Q: What does r2SCAN+rVV10 give for the (210) surface of BaPtBi intermetallic (Pnma)?
A: The work function is 2.99 eV.

Q: What does r2SCAN+rVV10 give for an Ag₂InGaTe₂Se₂(011) slab (C2)?
A: The surface energy is 0.44 J/m².

Task: estimate the r2SCAN result for Cu₂HgSiSe₂S₂ (C2).
Answer: energy of formation -0.42 eV per atom

Task: estimate the HSE06 result for BaTm2S4 (Pnma) (remark: 4f levels left out).
Answer: theoretical band gap 2.63 eV

Q: What does HSEsol give for Bi₃PdTa₁₂O₃₆ (bismuth palladium tantalum oxide) (P1)?
A: The volume is 12.6 Å³ per atom.

Task: estimate the the study of a defect (r2SCAN, against HSE06's band edges) result for a Bi substitutional on Si (BiSi) in Ag₆SiO₄(SO₄) (I4₁/amd).
Answer: defect's formation energy in mid-gap, under the growth that favours it 2.27 eV and defect's formation energy in mid-gap on its cheapest site, under the growth that favours it 2.27 eV

Task: estimate the HSE06 result for Ba₃ZnO₄ (barium zinc oxide) (Pnma).
Answer: theoretical band gap 4.42 eV

Task: estimate the r2SCAN result for tristrontium magnesium disilicate (C2/c).
Answer: net moment 0.00 μB per atom

Task: estimate the DD-RSH-CAM, as a correction to r2SCAN result for a strontium zincate(101) slab (Pnma).
Answer: ionisation energy by DD-RSH-CAM 5.95 eV and electron affinity by DD-RSH-CAM 0.64 eV

Task: estimate the r2SCAN result for Mg2HgZnS4 (I-42m).
Answer: density 4.07 g/cm³, energy above competing phases 29 meV/atom and cohesive energy 3.26 eV/atom

Q: What does HSE06, as a correction to r2SCAN+rVV10 give for the (100) surface of CdAsP (Pna21)?
A: The ionisation energy by HSE06 is 4.94 eV and the electron affinity by HSE06 at the most stable face is 2.94 eV.

Q: What does HSE06 give for Cu2InGaS4 (I-42m)?
A: The theoretical least direct gap is 1.47 eV and the theoretical band gap with spin-orbit coupling is 1.46 eV.